Calculated properties

Crystal & Symmetry & System & Functional & Remark & Result \\
\hline
LaNiO6I & P312 & - & SOGGA & doubtful: it includes the strain energy of another functional's geometry & E$_{form}$ -1.48 eV/atom \\
Sr2Zn4GaSn3 & P-4m2 & neutral B interstitial, 30-atom cell & HSE06 & - & density of states within about 0.4 eV of the Fermi energy 0.215 states/eV per atom \\
LaAu4Ga3 & P4/mmm & - & PBEsol & - & density of states within about 0.4 eV of the Fermi energy 0.439 states/eV per atom \\
Zr$_{2}$Pd$_{9}$Ga & P4/mmm & hafnium-for-zirconium substitution, on 1 of 4 sublattice sites & vdW-DF2 & - & density of states within about 0.4 eV of the Fermi energy 0.298 states/eV per atom \\